Calculated properties

Formula; Space group; Functional; Result
C4H4N2; Pna21; r²SCAN+SOC; "VB spin splitting 1 meV; energy separation of the spin-split conduction bands 0.00 meV"
Y2Zn; Pnma; DFT-r2SCAN; "reflectance at 450 nm 48 %; reflectance at 550 nm 54 %; reflectance at 633 nm 57 %; reflectance at 650 nm 58 %"
LaZrP2; R-3m; DFT-r2SCAN; "shortest Zr–P bond length 2.71 Å; shortest La–P bond length 2.95 Å"
K2TlGa3F12; R-3m; DFT-r2SCAN; heat of formation -2.9 eV/atom